PBEsol predicts that RbNaCO3 (P3m1) (-1.5% [0001] uniaxial strain) has an average lateral strain of 0.257 %.
PBE+D3(BJ) gives Sn2PtS5Se (P3m1) (-1% [0001] uniaxial strain) an average lateral strain of 0.118 %.
PBEsol predicts that NiMn (P4/mmm) (+0.75% uniaxial strain along [001]) has an average lateral strain of -0.262 %.
PBE+D3(BJ) predicts that BiSb3Te6 (R3m) (-1.2% [1-100] uniaxial strain) has an average lateral strain of 0.397 %.
PBEsol gives Co6TiSiGe5 (P6mm) (+1.5% [0001] uniaxial strain) an average lateral strain of -0.417 %.
r2SCAN predicts that Y2ScGaN4 (R-3m) (-1.5% [1-100] uniaxial strain) has an average lateral strain of 0.562 %.
PBEsol gives Ba2VNbO6 (P4/mmm) (-1.5% [001] uniaxial strain) an average lateral strain of 0.336 %.
PBEsol gives InGaNAs (P3m1) (+1.2% [0001] uniaxial strain) an average lateral strain of -0.266 %.
PBEsol gives PbSi5 (P3m1) (-1.2% uniaxial strain along [0001]) an average lateral strain of 0.271 %.
PBEsol gives GaAlP2 (P3m1) (-1% uniaxial strain along [11-20]) an average lateral strain of 0.238 %.
PBE predicts that KMo2AgC2 (P-6m2) (-1.5% [0001] uniaxial strain) has an average lateral strain of 0.286 %.
PBEsol gives FeCoNi (P3m1) (+1% [0001] uniaxial strain) an average lateral strain of -0.222 %.
r2SCAN predicts that CuPt-ordered Ga2AsSb (R3m) (+3% uniaxial strain along [0001]) has an average lateral strain of -0.490 %.
r2SCAN predicts that Hf2NbN3 (I4/mmm) (-2.4% [001] uniaxial strain) has an average lateral strain of 0.397 %.
PBE predicts that Mg5In (P-62m) (-1.5% uniaxial strain along [0001]) has an average lateral strain of 0.459 %.
rev-vdW-DF2 predicts that HfMoPb2S4 (P-6m2) (+3% [1-100] uniaxial strain) has an average lateral strain of -0.796 %.